According to r²SCAN, InAl3AsSb3 in R3m has a lowest optical phonon at the zone centre (negative if imaginary) of 35.30 cm⁻¹.
At the HSE06 level, L12 Pt3Ag (+1.6% equibiaxial strain in (001)) shows a lowest optical phonon at the zone centre (negative if imaginary) of 113.0 cm⁻¹.
At the r²SCAN level, Sn2Si3Ge3 in Pm (-1% uniaxial strain along [001]) shows a lowest optical phonon at the zone centre (negative if imaginary) of 48.94 cm⁻¹.
At the r²SCAN level, MgZn4Te5 in I-4m2 shows a lowest optical phonon at the zone centre (negative if imaginary) of 38.58 cm⁻¹, a mean electronic relative permittivity of 7.161 and a long-wavelength refractive index (mean over directions) of 2.676.
At the r²SCAN level, Cd2Sn2AsSb3 in C2 (+1.5% uniaxial deformation along [100]) shows a lowest optical phonon at the zone centre (negative if imaginary) of 37.27 cm⁻¹.
According to rigid-ion Morse (force field), Sr2MnO3 in Immm (+0.5% uniaxial deformation along [010]) (remark: doubtful: it relaxed to a cell whose proportions differ from the given one's by over 8%) has a lowest optical phonon at the zone centre (negative if imaginary) of -39.10 cm⁻¹.
According to GGA-PBEsol, SnNb2O6 in C2/c (-4.5% equibiaxial strain in (001)) has a lowest optical phonon at the zone centre (negative if imaginary) of 61.58 cm⁻¹, a mean electronic relative permittivity of 7.295 and a long-wavelength refractive index (mean over directions) of 2.701.
At the HSE06 level, Sr2Ru4Si2AsP in Amm2 (-3% uniaxial deformation along [010]) shows a lowest optical phonon at the zone centre (negative if imaginary) of 114.9 cm⁻¹.
At the GGA-PBEsol level, Ta3Zr2CN4 in P3m1 shows a lowest optical phonon at the zone centre (negative if imaginary) of 64.86 cm⁻¹, a resistivity from phonons at 300 K (in the basal plane) of 27.18 μΩ cm, a resistivity from phonons at 300 K (along c) of 248.0 μΩ cm, an electron-phonon coupling constant λ of 0.478 and an electrons' mean free path at 300 K of 3.540 nm.
According to PET-OMAD-S (machine-learned potential), HgPb3S2Se2 in Pmm2 has a lowest optical phonon at the zone centre (negative if imaginary) of 16.00 cm⁻¹.
At the GGA-PBEsol level, SrBaO4 in C2/m shows a lowest optical phonon at the zone centre (negative if imaginary) of 51.98 cm⁻¹, a mean electronic relative permittivity of 3.548 and a long-wavelength refractive index (mean over directions) of 1.883.
At the r²SCAN level, Ag4S3O3 in P1 (+1% biaxial strain in the (100) plane) shows a lowest optical phonon at the zone centre (negative if imaginary) of 78.77 cm⁻¹.
According to PBEsol+D3(BJ), NaGeO6I in P312 has a lowest optical phonon at the zone centre (negative if imaginary) of 159.1 cm⁻¹, a mean electronic relative permittivity of 3.414, a long-wavelength refractive index (mean over directions) of 1.848 and a birefringence (extraordinary less ordinary index) of -0.309.
At the GGA-PBEsol level, Heusler MnCo2Sb in Fm-3m shows a lowest optical phonon at the zone centre (negative if imaginary) of 198.5 cm⁻¹.
At the r²SCAN level, InGaO3 in R32 shows a lowest optical phonon at the zone centre (negative if imaginary) of 134.3 cm⁻¹, a mean lattice thermal conductivity at 300 K of 9.014 W/(m K), a lattice thermal conductivity across the c axis at 300 K of 9.267 W/(m K), a lattice thermal conductivity along the c axis at 300 K of 8.508 W/(m K) and a mean lattice thermal conductivity at 300 K with a single isotope of each element of 9.035 W/(m K).
According to r²SCAN, NbRuMo4 in Cmm2 has a lowest optical phonon at the zone centre (negative if imaginary) of 53.75 cm⁻¹.
At the GGA-PBEsol level, α-GaN (sheared by +4.5% between the [11-20] and [1-100] axes) shows a lowest optical phonon at the zone centre (negative if imaginary) of 133.8 cm⁻¹, a mean lattice thermal conductivity at 300 K of 210.4 W/(m K), a lattice thermal conductivity across the c axis at 300 K of 214.1 W/(m K), a lattice thermal conductivity along the c axis at 300 K of 202.9 W/(m K) and a mean lattice thermal conductivity at 300 K with a single isotope of each element of 285.7 W/(m K). Measurements on GaN (P63mc) find a thermal conductivity of 2 W/(cm K) (single crystal, 1e+18 carriers per cm³, in the basal plane, 298 K, n-type, laser flash). Measurements on unstrained GaN (P63mc) find a thermal conductivity of 2 W/(cm K) (300 K) and a thermal conductivity of 200 W/(m K) (along c).
According to EAM (force field), Fe2PtPd in P4/mmm has a lowest optical phonon at the zone centre (negative if imaginary) of 113.8 cm⁻¹.
According to PET-OMat-S (machine-learned potential), AuInSn2 in P4/mmm has a lowest optical phonon at the zone centre (negative if imaginary) of 41.01 cm⁻¹.
At the r²SCAN level, CdHg3Te4 in I-42m (sheared by +2.25% between the [001] and [110] axes) shows a lowest optical phonon at the zone centre (negative if imaginary) of 18.02 cm⁻¹.
According to GGA-PBEsol, BSiAsN4 in R3 has a lowest optical phonon at the zone centre (negative if imaginary) of 105.5 cm⁻¹, a mean electronic relative permittivity of 4.051, a long-wavelength refractive index (mean over directions) of 2.013 and a birefringence (extraordinary less ordinary index) of 0.017.
At the PET-OMat-S (machine-learned potential) level, Zr2TiFe3 in R-3m shows a lowest optical phonon at the zone centre (negative if imaginary) of 126.8 cm⁻¹.
According to GGA-PBEsol, MgIn2ZrN4 in I-42m has a lowest optical phonon at the zone centre (negative if imaginary) of 128.2 cm⁻¹, a mean electronic relative permittivity of 6.708 and a long-wavelength refractive index (mean over directions) of 2.590.
According to r2SCAN+D3(BJ), TiZrSSe3 in P3m1 (lattice parameters set to TiMoSSe3 values) has a lowest optical phonon at the zone centre (negative if imaginary) of 23.54 cm⁻¹.
According to GGA-PBEsol, HgSiS in Pmn2_1 has a lowest optical phonon at the zone centre (negative if imaginary) of 35.06 cm⁻¹.
At the SevenNet-l3i5 (machine-learned potential) level, MnPtNi4 in Cmmm (+1.5% uniaxial deformation along [100]) shows a lowest optical phonon at the zone centre (negative if imaginary) of 116.1 cm⁻¹.
At the GGA-PBEsol level, Zr3Si5 in P-62m shows a lowest optical phonon at the zone centre (negative if imaginary) of 109.5 cm⁻¹, a resistivity from phonons at 300 K (in the basal plane) of 48.84 μΩ cm, a resistivity from phonons at 300 K (along c) of 52.31 μΩ cm, an electron-phonon coupling constant λ of 1.020 and an electrons' mean free path at 300 K of 2.630 nm.
At the PET-OMAD-S (machine-learned potential) level, IrCu in R-3m shows a lowest optical phonon at the zone centre (negative if imaginary) of 131.8 cm⁻¹.
At the GGA-PBEsol level, Pb2ZnSSe2 in P-3m1 (on the lattice of Pb2SnSSe2) shows a lowest optical phonon at the zone centre (negative if imaginary) of -69.81 cm⁻¹.
At the GGA-PBEsol level, TaS in P6_3/mmc shows a lowest optical phonon at the zone centre (negative if imaginary) of 106.5 cm⁻¹.
At the r²SCAN level, Ga4CN2O in I-42m shows a lowest optical phonon at the zone centre (negative if imaginary) of 170.2 cm⁻¹, a mean lattice thermal conductivity at 300 K of 50.19 W/(m K), a lattice thermal conductivity across the c axis at 300 K of 49.69 W/(m K), a lattice thermal conductivity along the c axis at 300 K of 51.20 W/(m K) and a mean lattice thermal conductivity at 300 K with a single isotope of each element of 51.95 W/(m K).
According to r²SCAN, CdPbO3 in R-3 has a lowest optical phonon at the zone centre (negative if imaginary) of 90.16 cm⁻¹.